Computed values

SnSi8C(010) surface (Cm), 5.6 Å film by DFT (r2SCAN) => average nearest-neighbor distance ⟨dNN⟩ 2.168 Å, slab thickness between the outermost nuclei 4.714 Å, minimum nearest-neighbour distance 1.830 Å